Simulation summary

Calculations on the reaction Mo((CH3)3CN)2Cl* → Mo((CH3)3CN)Cl* + (CH3)3CN* on Mo(110) with optB88-vdW//rev-vdW-DF2 (remark: the same calculation in rev-vdW-DF2 missed its lab check; the saddle has no imaginary mode on a rigid slab) yield an activation barrier from the adsorbed reactant of 0.24 eV. With RPBE//rev-vdW-DF2, we obtain for the dissociation of adsorbed AlClI into adsorbed AlCl and I on the Al/Ir-terminated IrAl(110) surface (remark: DFT didn't follow the whole path) an activation barrier from the adsorbed reactant of 0.18 eV. With r2SCAN+rVV10//rev-vdW-DF2, we obtain for the reaction SiFN(CH3)2* → N(CH3)2* + SiF* on Co/Si-terminated CoSi(100) (remark: the same calculation in rev-vdW-DF2 missed its lab check; the slab's lower magnetic state isn't used) an activation barrier from the adsorbed reactant of 1.12 eV. With r2SCAN+rVV10//rev-vdW-DF2, we obtain for the reaction CCCC* → 2 C2* on Al-terminated θ-CuAl2(001) (remark: the same calculation in rev-vdW-DF2 missed its lab check; the surface itself rearranges) an activation barrier from the adsorbed reactant of 1.16 eV.